Simulation summary

With r2SCAN, we obtain for orthorhombic CoNbGe [Pnma, orthorhombic] a ρ of 8.89 g/cm^3, an energy relative to competing phases of 93 meV atom⁻¹, a cohesive energy per atom of 5.43 eV/atom and a DOS at EF of 0.32 per eV per atom.
With r2SCAN, we obtain for CoPSe [P213] a modulus of elasticity in shear of 121.9 GPa and a modulus of elasticity of 285 GPa.